At the GGA-PBE level, neutral Li at an interstitial site in Sn4Ge5Si5 (space group P1, triclinic) (calculated in a cell of 28 atoms) (remark: doubtful) shows a density of states within about 0.4 eV of the Fermi level of 0.160 states/eV per atom.